DFT results

Within r²SCAN+rVV10, a vacancy on the Ge site of free-standing puckered single-layer GeS (remark: one charge is never the lowest in HSE06 (negative U); such values missed their lab check) is found to have a (0/1−) CTL above the VBM of 1.25 eV, a (0/1−) CTL below the CBM of 0.73 eV, an absolute (0/-1) transition level (vacuum level = 0) of -4.09 eV, a (1−/2−) CTL above the VBM of 1.43 eV, a (1−/2−) CTL below the CBM of 0.55 eV and an absolute (-1/-2) transition level (vacuum level = 0) of -3.91 eV.
The reaction O-SiH3* + H2O → O-SiH2(OH)* + H2 (co-reactant's ligand exchange; following O-H* + SiH3(NiPr2) → O-SiH3* + HNiPr2; the grafted Si is bonded to one O of the surface) on a-InGaZnO4 with 6.9 OH/nm² (cell cross-section 1.16 nm² parallel to the surface) was studied in r²SCAN+rVV10 (remark: one patch of a glass that a learned potential made), where its lower bound on the TS imaginary frequency equals 131 cm⁻¹.
a freestanding (001)-oriented HfO2 thin film 6 cation layers thick, cut from the ferroelectric orthorhombic Pca2_1 phase (polar c axis, 26 Å² surface cell with 1 H2O adsorbed per face and 1 H⁺ moved from the P+ face to the P− face) was studied in r²SCAN+rVV10 (remark: not checked against measurements), where its mean cation–anion bond length in cation layer 1 (numbered from the positively polarized face) equals 2.077 angstrom, its mean cation–anion bond length in cation layer 2 (numbered from the positively polarized face) equals 2.133 angstrom, its mean cation–anion bond length in cation layer 3 (numbered from the positively polarized face) equals 2.131 angstrom, its mean cation–anion bond length in cation layer 4 (numbered from the positively polarized face) equals 2.131 angstrom, its mean cation–anion bond length in cation layer 5 (numbered from the positively polarized face) equals 2.132 angstrom and its mean cation–anion bond length in cation layer 6 (numbered from the positively polarized face) equals 2.111 angstrom.
One He atom in GeS2 in the amorphous state was studied in rev-vdW-DF2 on r²SCAN+rVV10 geometries (remark: not checked against measurements; a learned potential made the glass; in some cells a lower path may be missing), where its permeation energy barrier ΔE_perm (top of the easiest pathway through the glass, with the free gas as zero), median value for 5 cells equals 0.25 eV and its activation energy for diffusion, from the most stable site to the top of the easiest path through the glass (median of 5 cells) equals 0.29 eV.
Sc-doped wurtzite GaN with Sc on 45.8% of cation sites (no applied stress, one quasirandom Ga26Sc22N48 supercell, single-domain homogeneous reversal by way of the h-BN-type structure) was studied in r²SCAN, where its P_s = ΔP/2 along the c axis equals 108.4 μC/cm2.
Ru(CH2CHCHCH2)* → Ru* + CH2CHCHCH2* on the Ru(0001) surface was studied in rev-vdW-DF2, where its d_TS(Ru-C), breaking bond equals 2.27 angstrom, its abs(ν_imag) at the TS, rigid slab equals 123 cm⁻¹, its net charge on the adsorbate at the saddle point (Bader partitioning) equals -0.43 e and its ZPE difference between transition state and initial state equals -0.04 eV.
Within ωB97M-V/SMD//B3LYP-D4, the intermediate in the aqueous cleavage of the Si-O bond of Si(OH)3-OSi(OH)3 (a cluster model of SiO2) by water (1 further explicit water, in pure water, associative path; at this point: adduct) is found to have a Wiberg bond order between the central Si and the leaving O of 0.65, an IAO charge on the central Si atom of 1.89 e and an IAO charge q(O) of the leaving atom of -1.03 e.
An In atom (bonded to 6 O; to 7 O without the defect; 3.52 Å from the defect) at an O vacancy (charge +2; the missing O was bonded to 3 In; nearest metals In at 2.1 Å, In at 2.5 Å, In at 3.3 Å, In at 3.4 Å and In at 3.5 Å) in In2O3 in the amorphous state was studied in HSE06 on r²SCAN geometries (remark: such values missed their lab check, which had only other elements; a learned potential made the glass; includes a lasting rearrangement of the glass), where its ¹¹⁵In quadrupolar coupling constant C_Q equals -160 MHz.
the cleavage of the Si-N bond in Si(NH2)2(OH)-NH2 (a Si3N4 model cluster) by aqueous F⁻ (3 extra explicit H2O, [etchant] = 1 M, associative pathway) was studied in DLPNO-CCSD(T)/CBS//B3LYP-D4 plus ωB97M-V/SMD solvation (remark: this method missed its lab check; ωB97M-V's Si-N barriers are far below those from measured etch rates), where its largest free energy barrier at 25 °C measured from the reactants or any preceding minimum equals 65.6 kJ/mol and its common logarithm of the transition-state theory (TST) rate per bond per second in 1 molar etchant at 25 °C equals 1.3.
an In vacancy near the interface of amorphous Al2O3 on bixbyite In2O3(001) (3.7 Å into the bixbyite In2O3 from interface 1) was studied in HISS (remark: one site in one model; a metastable level in HSE06; the same calculation in HSE06 missed its lab check), where its 0/-1 transition level above the VBM of bixbyite In2O3 equals 2.67 eV, its -1/-2 transition level above the VBM of bixbyite In2O3 equals 1.94 eV and its -2/-3 transition level above the VBM of bixbyite In2O3 equals 2.33 eV.
Within transition-state theory on rev-vdW-DF2//r²SCAN+rVV10, the reaction [Cl]* + Ru(EtCp)2 → EtCp* + [Cl]Ru(EtCp) (Ru(EtCp)2 = bis(ethylcyclopentadienyl)ruthenium) at a full inhibitor layer of dichlorodimethylsilane (bound by SiMe2Cl2 → SiC2H6Cl* + Cl*; 1.7 per nm²) on bare TiN(100) (1.78 nm² cell, gas at 10 Pa) (remark: not checked against measurements; no saddle was found; the products lie above the transition state; with estimated vibrations) is found to have a log10 of the net turnover frequency in s⁻¹ at 150 °C, neglecting competing reactions of -34.1, a log10 of the net turnover frequency in s⁻¹ at 250 °C, neglecting competing reactions of -27.1 and a log10 of the net turnover frequency in s⁻¹ at 350 °C, neglecting competing reactions of -22.3.
the reaction HI* → H* + I* on Sc/Si-terminated ScSi(010) (axes c < a < b) was studied in rev-vdW-DF2 (remark: the saddle is mainly another motion than the bond's breaking), where its d_TS(I-H), breaking bond equals 1.76 angstrom, its abs(ν_imag) at the TS, rigid slab equals 75 cm⁻¹, its net charge on the adsorbate at the saddle point (Bader partitioning) equals -0.32 e and its ZPE difference between transition state and initial state equals -0.05 eV.
a free-standing (010) slab of monoclinic (P21/c) ZrO2 with 6 cation layers (2 Cl in place of one O, substitution density 1 per 27 Å² on each surface) was studied in r²SCAN+rVV10 (remark: not checked against measurements), where its vertical distance from cation layer 1 to cation layer 2, counted from the surface and averaged over the upper and lower faces equals 2.632 angstrom, its vertical distance from cation layer 2 to cation layer 3, counted from the surface and averaged over the upper and lower faces equals 2.615 angstrom and its vertical distance from cation layer 3 to cation layer 4, counted from the surface and averaged over the upper and lower faces equals 2.622 angstrom.
Within r²SCAN, 4H-SiC (P63mc) doped with 7.6×10²⁰ cm⁻³ N (1.56% of the C sublattice) (ordered neutral k-site dopants, 4 Si neighbors, undoped-host lattice (r2SCAN), site sym. 3m, w/o SOC) (remark: the same calculation in HSE06 missed its lab check; another form is close in energy, and other methods may prefer it) is found to have an optical effective mass of the undoped host in the rigid-band approximation at the same electron concentration of 0.420 m₀ and an unscreened ħω_p (undoped host, rigid bands, same electron concentration) of 1.57 eV.
Within optB88-vdW on rev-vdW-DF2 geometries, an ordered monolayer of the phosphonic acid C8H19O3P (R-PO(OH)2 → RPO3H* + ½ H2, R = octyl) on clean iridium (111) surface (remark: not checked against measurements; a thicker slab probably binds a little more strongly; a small difference, which magnifies errors) is found to have an energy change per molecule added on taking the packing density from 3.93 to 4.49 per nm² (negative if energy is released) of -1.6 eV and an energy change per molecule added on taking the packing density from 4.49 to 5.24 per nm² (negative if energy is released) of -2.0 eV.
SiF4 surface species on a NiSi2(111) slab with silicon termination was studied in rev-vdW-DF2, where its adsorption zero-point energy difference, adsorbed minus free state equals 0.02 eV, its net QTAIM charge on the adsorbate equals -0.05 e, its work function shift on adsorption at 1 adsorbate per 1.15 nm² equals 0.00 eV and its highest unscaled harmonic adsorbate frequency ω_max equals 982 cm⁻¹.
Within B2GP-PLYP-D3(BJ)//ωB97X-D3(BJ), gaseous AlCl(OiPr) (name: chloro(isopropoxo)aluminium) (remark: not checked against measurements) is found to have an IE_v of 8.35 eV, an AIE (cation rearranges) of 7.10 eV, an electron affinity (vertical) of 1.29 eV, an adiabatic EA of 1.89 eV and a VDE of the anion of 2.39 eV.
Within r²SCAN, heavily cadmium-doped InP (F-43m, 1.2×10²¹ dopant atoms/cm³ on 6.25% of the indium sites) (periodic impurity array (q = 0), undoped r2SCAN+rVV10 latt. params., w/o SOC) (remark: not checked against measurements) is found to have an ε_v − ε_F of 0.249 eV and a depth of the Fermi level below the CBM of 1.313 eV.
A surface Ru atom (bonded to 6 Al and 4 Ru, and to W of the adsorbate; 0.4 Å below the adsorbate-free surface's top heavy atom) beside intact adsorbed WF6 on bare, unpassivated (110) RuAl (1.00 nm⁻² coverage) was studied in r²SCAN on r²SCAN+rVV10 geometries (remark: partly dissociated, with a bond stretched by over 18%; at best metastable, as a reacted form is lower), where its initial-state Bader charge of Ru (no core hole) equals -1.64 e and its final-state Bader charge of Ru, including the core-hole charge equals -1.62 e.
free-standing monolayer MoSi2N4 was studied in G0W0 from r²SCAN, where its calculated band gap equals 2.65 eV.
Within transition-state theory on HSE06-D3(BJ)//r²SCAN+rVV10, the reaction [C4H11O3Si]* + Mo(CO)6 → [C4H11O3Si]Mo(CO)5* + CO at a full inhibitor layer of butyltrihydroxysilane (bound by Si(nBu)(OH)3 + NH2* → SiC4H11O3* + NH3; 3.4 per nm²) on a-Si3N4 surface bearing 4.3 NH2 groups and 4.3 NH groups per nm² (1.16 nm² surface unit cell, gas-phase pressure of 10 Pa) (remark: not checked against measurements; from a constrained structure, not a true saddle; its edge-sharing tetrahedra may be unusually reactive; one patch of a glass that a learned potential made; the separated products may be too high; the slab has a lower form; with estimated vibrations) is found to have a log10 of the net turnover frequency in s⁻¹ at 150 °C, neglecting competing reactions of -16.2, a log10 of the net turnover frequency in s⁻¹ at 250 °C, neglecting competing reactions of -13.2 and a log10 of the net turnover frequency in s⁻¹ at 350 °C, neglecting competing reactions of -11.1.
Within HSE06-D3(BJ)//r²SCAN+rVV10 with a CCSD(T) cluster correction, the etch step (*Si)SiHCl2 + H(g) → *Si• + SiH2Cl2(g) (H• breaking the last Si-Si back bond) on Si(111), with one H on each top Si atom (1.15 nm² cell) (remark: this method missed its lab check on barriers; no saddle was found; semilocal DFT tends to lower or remove radicals' barriers) is found to have a max_(i<j) (E_j − E_i) along the reaction path, including desorption of 0.34 eV.
oxygen interstitial defect in amorphous In-Ga-Zn oxide of metal composition In:Ga:Zn = 2:1:1 (at a site where it rests at charge 0 as a peroxide ion, with O bonded to Ga at 1.87 Å, In at 2.22 Å, and O bonded to Zn at 2.12 Å, In at 2.13 Å, In at 2.50 Å) was studied in r²SCAN (remark: a learned potential made the glass; not checked against measurements, and a related check on crystals missed; a single hole may be bound too weakly; one site in one model; includes a lasting rearrangement of the glass), where its effective correlation energy U equals -0.30 eV.
The reaction WCl5 → WCl4* + Cl* (dissociative adsorption) on pristine Cu(111) surface (cell cross-section 0.88 nm² parallel to the surface) was studied in RPBE//r²SCAN+rVV10 (remark: not checked against measurements), where its precursor-state adsorption energy before reaction (negative = bound) equals -0.01 eV, its energy of the product relative to the separated reactants equals -0.04 eV and its reaction energy relative to the separated reactants, product at the best site found equals -0.13 eV.
Within PBE0-D3(BJ)//ωB97X-D3(BJ), the electron-impact fragmentation of SiFClBr gas into the cation SiFBr⁺ and the atomic anion Cl⁻ (remark: not checked against measurements) is found to have a thermodynamic threshold energy at 0 K of 9.13 eV.
Within r²SCAN+rVV10, the band of the bend of OH bonded to three Mg (the higher in wavenumber of 2 such; 4 modes per cell) at the reacting site after the step O-H* + HfCl4 → O-HfCl3* + HCl on hydroxylated MgO(111), with 13.1 bridging OH per nm² (0.9 nm² cell) (remark: such values missed their lab check in r2SCAN+rVV10; the product may have lower forms) is found to have a harmonic band position averaged over modes with intensities as weights of 745 cm⁻¹ and a harmonic wavenumber with deuterium substituted for hydrogen of 558 cm⁻¹.
the gas-phase formation of HfHCl3 and SiCl(CH3)3 from HfCl4 and SiH(CH3)3 via ligand exchange was studied in transition-state theory with Eckart tunneling on PW6B95-D3(BJ)//ωB97X-D3(BJ) (remark: not checked against measurements), where its log₁₀ of the second-order rate constant (cm³ molecule⁻¹ s⁻¹) in the infinite-pressure limit at 100 °C equals -27.2, its log₁₀ of the second-order rate constant (cm³ molecule⁻¹ s⁻¹) in the infinite-pressure limit at 200 °C equals -24.5, its log₁₀ of the second-order rate constant (cm³ molecule⁻¹ s⁻¹) in the infinite-pressure limit at 300 °C equals -22.8 and its log₁₀ of the second-order rate constant (cm³ molecule⁻¹ s⁻¹) in the infinite-pressure limit at 400 °C equals -21.6.
Pt on Si's site in Ni2Si in Pnma was studied in RPBE (remark: not checked against measurements), where its E_f − E_f,min for Pt sites, Ni-rich limit bounded by zero native defect formation energy equals 0.16 eV, its E_f − E_f,min for Pt sites, Si-rich limit bounded by zero native defect formation energy equals 3.22 eV and its formation energy above that of the most favorable Pt site, for chemical potentials at the middle of their allowed range equals 1.69 eV.
the Σ79 (11 1 6)[11-2] symmetric tilt grain boundary in bcc Mo was studied in r²SCAN, where its nearest-neighbor Mo-Mo distance (shortest) equals 2.38 angstrom.
the gas-phase dissociation InH3(NCMe) → InH2(NCMe) + H (NCMe: acetonitrile) was studied in B2GP-PLYP-D3(BJ)//ωB97X-D3(BJ) (remark: not checked against measurements), where its bond strength (BDE, 0 K) equals 3.06 eV.
Within RPBE//rev-vdW-DF2, the elementary step *SiCl → *Cl + *Si on Rh(111) is found to have a reaction barrier measured from the adsorbed reactant of 1.06 eV.
Nb2C in P-3m1 (r2SCAN-optimized geometry) was studied in r²SCAN+SOC + Boltzmann transport with a constant relaxation time (remark: the same calculation in r2SCAN missed its lab check on Hall coefficients for a constant mean free path; the lattice has imaginary phonons at 295 K in one or more functionals), where its ordinary low-field Hall coefficient R_H for B ∥ a at 295 K (negative for electrons) equals -38.3 ×10⁻¹⁰ m³/C, its ordinary weak-field Hall coefficient at 295 K with the field along the c axis (negative for electron-like carriers) equals -27.7 ×10⁻¹⁰ m³/C and its direction-averaged initial slope dρ_H/dB of the ordinary Hall resistivity at 295 K (negative if electron-like) equals -34.8 ×10⁻¹⁰ m³/C.